At the DFT-r2SCAN level, NaBH4S4 (Pc) shows an average volume per atom of 17.4 Å³/atom.
At the r2SCAN+rVV10 level, CsRbPd2F6 (P63/mmc) shows an average volume per atom of 16.9 Å³/atom.